Calculated properties

scandium oxide (#160) (uniaxially strained by +1.2% along [11-20]) was studied in CHGNet 0.3.0 (machine-learned potential), where its energy relative to the unstrained cell equals 0.687 meV/atom and its uniaxial stress, positive in tension equals 1.456 GPa.
Within PET-OMAD-S (machine-learned potential), HfTa4C5 (R-3m) (-1% biaxial strain in the (0001) plane) is found to have an energy relative to the unstrained cell of 3.226 meV/atom and a mean in-plane stress, positive in tension of -4.689 GPa.